Computed values

Q: What does PBEsol give for orthorhombic Ti2ZrHf2N5 (space group Imm2, no. 44) (+1% equibiaxial strain in (001))?
A: The calculated E_g is 0.00 eV.

Task: estimate the HSE06 result for an ultrathin sheet of GeBiSbTe4 (remark: doubtful).
Answer: conduction band minimum below the vacuum level 4.72 eV

Q: What does LDA give for hexagonal Mo3WS8 (space group P-6m2, no. 187) (+2% equibiaxial strain in (0001))?
A: The hole effective mass (harmonic mean over directions) is 0.625 m_e.

Task: estimate the r2SCAN result for hexagonal lanthanum chloride (space group P6_3/m, no. 176) (at 4 GPa).
Answer: lattice parameter a 7.208 Å, cell length c 4.345 Å, theoretical density 4.166 g/cm³, average nearest-neighbor distance 2.879 Å, smallest first-neighbour distance of chlorine 2.879 Å and distance from chlorine to the furthest atom in its first coordination sphere 2.921 Å
Measurements on LaCl3 (P63/m) at ambient pressure find a = 7.483, c = 4.375 Å. Measurements on LaCl3 (hexagonal, P63/m) at ambient pressure find a density of 3.842 g/cm³ (293 K).